Within transition-state theory on rev-vdW-DF2//r2SCAN+rVV10 (no better than guessing on published processes), the initial uptake of bis(ethylcyclopentadienyl)ruthenium after the inhibitor benzenethiol (100 Pa; a layer with a one-molecule gap in each cell wherever it stays) on bare Cu(111) surface versus a methylated amorphous SiO2 surface used to model SiOCH, with 2.8 Si-CH3 and 1.4 OH per nm² (10 Pa precursor partial pressure) (remark: this method missed its lab check on sticking probabilities; first steps on ideal surfaces, not a film's selectivity; one patch of a glass that a learned potential made; the slab may have a lower form; this approach missed its lab check on selectivity; uptake on Cu(111) may be too high; uptake on SiOCH may be too high) is found to have a log10(R_Cu(111)/R_SiOCH) for uptake at 250 °C of -9.2.